First-principles data

Compound	Case	Theory	Remark	Reaction energy per added molecule (from 0 to 0.7 per nm²) [eV]	Reaction energy per added molecule (from 0.7 to 1.3 per nm²) [eV]	Reaction energy per added molecule (from 1.3 to 2 per nm²) [eV]	Reaction energy per added molecule (from 2 to 2.7 per nm²) [eV]
W (110), bare	inhibitor layer of benzaldehyde (bound by benzaldehyde → C7H5O* + ½ H2), 1.48 nm² cell	optB88-vdW//r2SCAN+rVV10	r2SCAN+rVV10 missed its lab check on layers' densities and losses	-3.33	-3.45	-2.94	-1.24